Q: What does HISS give for near-interfacial V_O (H added) in Al₂O₃/Ge(001) (a-Al₂O₃ region, 0.4 Å from interface 1 (top face of Ge(001) facing Al₂O₃)) (remark: one site in one model; shallow levels aren't counted; includes a wider rearrangement of the stack; its rebonding leaves an atom further out short of a bond)?
A: The stable charge state at the Ge VBM is 1 e and the stable charge state with the Fermi level at the conduction band minimum of Ge is -1 e.

Q: What does hybrid DFT (HSE06) give for a Ge dangling bond (backed by two O and one Ge) with P in place of the Ge near the interface of GeO2 on Ge(001) (model 2) (1.2 Å into the a-GeO₂ from interface 1) (remark: one site in one model; shallow levels aren't counted; the defect moves or rebonds away from this site; its depth differs with its charge)?
A: The stable charge state at the Ge VBM is 2 e and the stable charge state with the Fermi level at the conduction band minimum of Ge is 0.00 e.